Computed values

Within rev-vdW-DF2, the reaction IrCl3* → IrCl2* + Cl* on Si-terminated IrSi(011) (axes b < a < c) precovered with 3.8 N(CH3)2 per nm² (periodic surface cell of 1.57 square nanometres) (remark: the saddle has no imaginary mode on a rigid slab; the layer rearranges into a higher form than its reference, and a lower one may exist; an earlier saddle may be higher) is found to have a breaking Ir-Cl bond distance at the TS of 3.38 Å, a q_ads(TS), net Bader charge of -1.86 e and a ZPE(TS) − ZPE(reactant state) of 0.00 eV.
the reaction IrCl(CO)3* → Ir(CO)3* + Cl* on Ir(111) precovered with 15.5 Zn per nm² (1.03 nm² cell) was studied in rev-vdW-DF2 (remark: DFT didn't follow the whole path), where its breaking Ir-Cl bond distance at the TS equals 2.51 Å, its magnitude of the TS imaginary frequency with the slab atoms held fixed equals 24 cm^-1, its q_ads(TS), net Bader charge equals -0.58 e and its ZPE(TS) − ZPE(reactant state) equals -0.01 eV.